Calculated properties

| Compound | Symmetry | Case | Method | Mobility of electrons at 300 K by AMSET [cm²/(V s)] | Seebeck coefficient with 10¹⁹ electrons per cm³ at 300 K by AMSET [μV/K] | Peak power factor with electrons at 300 K by AMSET [μW/(cm K²)] |
|---|---|---|---|---|---|---|
| BaSr4Au2O8 | I4/mmm | temperature: 300, carriers: electrons, doping: 19 | AMSET in r²SCAN with spin-orbit coupling | 24 | -206 | 4.4 |
| Ba2PI | R-3m | temperature: 300, carriers: electrons, doping: 19 | AMSET in r²SCAN with spin-orbit coupling | 20 | -308 | 20.7 |